Computed values

1. a-Hf₀.₆₅Pb₀.₂₅Si₀.₁O₁.₇₅: r2SCAN+rVV10 (remark: a learned potential made the glass) density 8.456 g/cm³, Young's modulus 98.2 GPa, mean coordination of the cations 5.77, mean bond length 2.154 Å, formation energy -3.19 eV/atom
2. amorphous Hf57Ba43 oxide: r2SCAN with HSE06's shift (remark: a learned potential made the glass) calculated Tauc gap 5.20 eV, refractive index at 633 nm 1.933